Computed values

Sn3S4Se2 (space group Cm), sheet, 1 layer
functional: DFT (LDA)
remark: doubtful
ionization energy: 6.17 eV